DFT results

Zn2HfSnO6 (space group R3, No. 146) by DFT-PBE -> VRH shear modulus G 75.32 GPa, Young's modulus (Voigt–Reuss–Hill average) 187.7 GPa, c11 254.9 GPa, c12 92.59 GPa, c13 63.72 GPa
YAl2BSb4 (space group P3m1, No. 156) by DFT-PBE -> volume per atom 30 Å3/atom